First-principles data

compound & symmetry & theory & ε″ (interband, 0.5 eV) & ε″ (interband, 0.75 eV) & ε″ (interband, 1 eV) & ε″ (interband, 1.25 eV) & ε″ (interband, 1.5 eV) & ε″ (interband, 2 eV) \\
\hline
Sr2AuZn2 & Amm2, orthorhombic & DFT (r2SCAN) & 65 & 36 & 25 & 17 & 13 & 7.1 \\